crystal  symmetry  method  relative energy E_rel (reference: R3m structure) [meV/atom]
NiAs-type MgTe  #194  r2SCAN  60.38